DFT results

Q: What does HSE06+D3(BJ) give for NbW2S4Te2 [Cm]?
A: The mean atomic volume is 19.1 Å^3/atom.

Task: estimate the WC result for Nb3C [Immm].
Answer: density of states within about 0.2 eV of the Fermi energy 0.747 states/eV per atom and ⟨v_F⟩ 3.325 10⁵ m/s

Task: estimate the SCAN result for Cd4Al [Immm] (remark: doubtful: it includes the strain energy of another functional's geometry).
Answer: formation energy per atom 0.07 eV/atom

Q: What does vdW-DF3-opt2 give for NbMo2Ir [Ama2]?
A: The computed E_gap is 0.00 eV.

Q: What does BLYP give for Cu2ZnBr4 [I-42m]?
A: The formation energy per atom is -0.64 eV/atom.

Q: What does SevenNet-l3i5 (machine-learned potential) give for TiNi6P4 [P-6m2]?
A: The mean atomic volume is 11.7 Å^3/atom.

Q: What does GGA-PBEsol give for LiBiTe2 [R-3m]?
A: The average electron effective mass is 0.15 m_e.

Task: estimate the LDA result for KRb3Pd2H4 [Amm2].
Answer: orientationally averaged effective hole mass (harmonic average) 1.689 m_e

Q: What does MACE-MPA-0+D3(BJ) (machine-learned potential) give for Li2Tl2SSe3 [C2]?
A: The mean atomic volume is 25.6 Å^3/atom.

Task: estimate the MACE-MPA-0+D3(BJ) (machine-learned potential) result for BeCd3Te2Se2 [Cmm2].
Answer: formation energy per atom -0.43 eV/atom

Task: estimate the MACE-MPA-0 (machine-learned potential) result for Y2Sc2Se3S [Pm].
Answer: bulk modulus B_0 81 GPa

Q: What does HSE give for A15 Nb3Sn [Pm-3n]?
A: The density of states within about 0.2 eV of the Fermi energy is 1.238 states/eV per atom.